DFT results

Task: estimate the r2SCAN result for a substitutional Pb impurity at the Sc site (Pb_Sc) in cubic scandia (substitutional site 8a, coordination number 6 with O ligands, mean bond length at the site 2.12 Å).
Answer: r_min(Pb–O), charge state q = +1 2.15 Å and Pb displacement from the ideal lattice site, charge state +1 0.00 Å

Task: estimate the DD-RSH-CAM result for Dy-site Pb in Dy2O3 (dysprosium(III) oxide) (Ia-3) (site 8a, first coordination shell 6 × O, average site–O distance 2.28 Å).
Answer: r_min(Pb–O), charge state q = +1 2.16 Å, Pb displacement from the ideal lattice site, charge state +1 0.00 Å, r_min(Pb–O), charge state q = -1 2.46 Å, Pb displacement from the ideal lattice site, charge state -1 0.00 Å, r_min(Pb–O), charge state q = -2 2.47 Å and Pb displacement from the ideal lattice site, charge state -2 0.33 Å